At the HSE06 hybrid DFT level, SrAu2ThO4 (space group C2/m) shows a theoretical energy gap of 3.92 eV.
According to r2SCAN+rVV10, CsTl4F5 (space group I4) has a crystallographic density D$_x$ of 7.80 g cm⁻³, a formation energy with respect to competing phases of 51 meV atom⁻¹ and a cohesive energy of 3.49 eV atom⁻¹.
At the r2SCAN+rVV10 level, CuAsSe$_2$ (space group Cm, #8) shows a net magnetization of 0.00 μ_B/atom.
At the r2SCAN meta-GGA level, GaGe2 (space group P42/ncm) shows a net magnetization of 0.00 μ_B/atom.